DFT results

* interstitial H near the interface of amorphous Al2O3 on SnO(001), 0.0 Å from interface 1 on the SnO side, binds 1 O when charged +1 and 1 Sn when charged -1: HSE06+D3(BJ) (remark: one site in one model; one charge is only metastable; includes a wider rearrangement of the stack; the H stays a proton, with its electrons on the stack's own atoms; its depth differs with its charge; this method missed its lab check) E_t − E_v (+1/0), SnO 2.28 eV, CTL (+1/0) depth below the SnO CBM -2.04 eV, E_t − E_v (+1/0), a-Al2O3 5.27 eV, depth of the (+1/0) defect level below the conduction band edge of amorphous Al2O3 0.17 eV